Computed values

strained cells' stresses (r2SCAN) predicts that As7 Ga8 Sb1 (#216) has an AMSET input longitudinal modulus of 129 GPa.

r2SCAN meta-GGA gives BaLu2O4 (Cmcm) an atomic volume of 15.0 Å^3/atom.

DD-r2SCANH with spin-orbit coupling gives rosiaite-type CaSb2O6 a calculated band gap of 6.34 eV. In the lab, CaSb2O6 (P-31m) shows a band gap of 3.6 eV (layered structure).

r2SCAN meta-GGA gives Co4 Pd3 (#139) a maximum local magnetic moment of 2.10 μB, a magnetic polarization J of 1.14 T, an unsigned degree of spin polarisation at EF of 62 % and a ferromagnetic stabilization energy relative to the lowest competing magnetic order of 10 meV per magnetic atom.

r2SCAN meta-GGA predicts that the (100) surface of gamma-Ga (Cmcm) has a surface formation energy of 0.67 J/m². Experiment gives Ga (Cmce) a mean surface energy of 0.77 J/m² (293 K).

r2SCAN meta-GGA predicts that Mg2SnSiN4 (I-42m) has a total magnetic moment per atom of 0.00 μB per atom.

r2SCAN meta-GGA predicts that scheelite-type RbTcO4 (#88) has a total magnetic moment per atom of 0.00 μB per atom.

strained cells' stresses (r2SCAN) predicts that Mg1 S2 Zn1 (#115) has an AMSET input longitudinal modulus of 104 GPa.